When initially bare InP(110), after adsorbing 2.7 I per nm² (1.47 nm² cell) is calculated with r2SCAN+rVV10 (remark: a rebuilt layer, which a real surface needn't reach; this method missed its lab check on level shifts), the E_VBM − E_vac for the upper half of the slab is -5.94 eV and the CBM of the slab's upper half vs. vacuum is -4.61 eV.

We ran HSE06//r2SCAN+rVV10 on initially bare 4H-SiC(112̄0) slab + 1.9 H nm⁻² (periodic surface cell, 1.07 nm² in area) (remark: r2SCAN+rVV10 missed its lab check on level shifts) and found that its E_VBM − E_vac for the upper half of the slab is -5.79 eV and its CBM of the slab's upper half vs. vacuum is -4.20 eV.

When a rearranged form of fluorinated hexagonal La2O3(0001), with F, after adsorbing 0.8 HF per nm² (1.20 nm² cell) is calculated with HSE06//r2SCAN+rVV10 (remark: a rebuilt layer, which a real surface needn't reach), the E_VBM − E_vac for the upper half of the slab is -6.74 eV and the CBM of the slab's upper half vs. vacuum is -0.85 eV.

We ran r2SCAN+rVV10 on tetragonal SrTiO₃(001) (TiO₂ termination), clean at the outset, carrying 14.9 adsorbed HCl per nm² (periodic surface cell, 1.21 nm² in area) (remark: a rebuilt layer, which a real surface needn't reach) and found that its E_VBM − E_vac for the upper half of the slab is -8.11 eV and its CBM of the slab's upper half vs. vacuum is -5.67 eV.

When GaN(0001) with 75% of the surface Ga atoms terminated by OH and 25% by H₂O, after adsorption of 3.8 HF/nm² (periodic surface cell, 1.05 nm² in area) is calculated with r2SCAN+rVV10 (remark: a rebuilt layer, which a real surface needn't reach; the polar slab has an unscreened field; the starting surface has a lower form), the E_VBM − E_vac for the upper half of the slab is -7.35 eV and the CBM of the slab's upper half vs. vacuum is -3.74 eV.

We ran r2SCAN+rVV10 on diamond(111), with one H on each top C atom, after replacing 4.6 H per nm² by Cl (periodic surface cell, 0.88 nm² in area) (remark: this method missed its lab check on level shifts) and found that its E_VBM − E_vac for the upper half of the slab is -5.34 eV and its CBM of the slab's upper half vs. vacuum is -1.35 eV.

When β-Si₃N₄(101̄0) with 4.5 NH₂ and 4.5 NH per nm², after adsorbing 4.5 HF per nm² (periodic surface cell, 1.32 nm² in area) is calculated with HSE06//r2SCAN+rVV10, the E_VBM − E_vac for the upper half of the slab is -5.46 eV and the CBM of the slab's upper half vs. vacuum is -0.66 eV.